Simulation summary

| Crystal | Space group | System | Method | Ionisation energy of the P acceptor (EA − E_VBM) [eV] | Depth ΔE of the deepest defect level from the closer of Ec and Ev [eV] |
|---|---|---|---|---|---|
| Mg₃Cd₂Be₅Te₁₀ | P1, triclinic | point defect P_Te | r2SCAN+rVV10, against HSE06's band edges | 0.54 | 0.54 |
| Mg₂CdBe₂Te₅ | P2₁, monoclinic | point defect P_Te | r2SCAN+rVV10, against HSE06's band edges | 0.49 | 0.49 |